Computed values

| crystal | case | functional | remark | X-ray absorption onset E_onset at the O K edge (0.25 Mb criterion) [eV] | absorption-weighted mean photon energy ⟨E⟩ at the O K edge from 528 to 548 eV [eV] | E_peak (O K-edge XAS, peak 1 of 4) [eV] | position of the 2nd of 4 oxygen K-edge absorption peaks [eV] | photon energy at the 3rd of 4 O K-edge absorption maxima [eV] | X-ray absorption peak energy Ep (O K edge, 4th of 4 peaks) [eV] |
|---|---|---|---|---|---|---|---|---|---|
| reduced-density amorphous InGaZnO4 (ρ = 5.53 g cm⁻³) | O atom (neighbours In at 2.06 Å (which has 5 O), In at 2.10 Å (5 O), In at 2.12 Å (5 O), Zn at 2.23 Å (5 O)), undefected host, quenched structure no. 4, broadening width 1 eV, energies corrected to reproduce the experimental peak in ZnO | LAK with a full core hole on r2SCAN geometries | such values missed their lab check; a learned potential made the glass | 531.74 | 538.36 | 534.1 | 535.7 | 540.0 | 542.4 |